DFT results

We ran DFT (PBE) on TaWMo (Fmm2) and found that its cell volume per atom is 16.6 Å³/atom.
When V2CO (R-3m) is calculated with PET-OMat-S (machine-learned potential), the cell volume per atom is 10.0 Å³/atom.